First-principles data

compound & system & method & remark & result \\
\hline
the gas-phase dissociation BF(OH)⁺ → BF + OH⁺ & - & ωB97M-V//ωB97X-D3(BJ) & not checked against measurements & dissociation energy at 0 K 9.40 eV \\
ψ-Au$_3$In$_2$ & r2SCAN structure & LAK + Boltzmann transport with a constant mean free path & not checked against measurements; the lattice has imaginary phonons at 295 K in one or more functionals & orbital magnetoresistance with the field perpendicular to the current (three-axis average, field × mean free path = 100 T nm) 1.6 %; orbital magnetoresistance with the field perpendicular to the current (three-axis average, field × mean free path = 1000 T nm) 47 %; orbital magnetoresistance with field parallel to current (average of three axes, B times mean free path = 100 T nm) 0.84 %; orbital magnetoresistance with field parallel to current (average of three axes, B times mean free path = 1000 T nm) 19 % \\
Σ3 (112)[1$\bar{1}$0] symmetric tilt grain boundary of CsCl-structured RuAl with B in interstitial sites & 1.15 solute atoms per nm² & DFT (r2SCAN) & - & minimum B-Ru internuclear distance 1.97 Å; minimum B-Al internuclear distance 2.07 Å; Bader partial charge on the B solute -0.86 e; Δδ$_n$ (normal expansion, relative to clean GB) 0.08 Å \\
bare Cu(111) & tetrakis(dimethylamido)hafnium adsorbed on a full inhibitor layer of pyridine (bound by pyridine → C5H4N* + ½ H2; 4.7 per nm²), less one molecule per cell,, 1.48 nm² cell & optB88-vdW//r2SCAN+rVV10 & not checked against measurements & molecular adsorption energy (negative if bound) -1.17 eV \\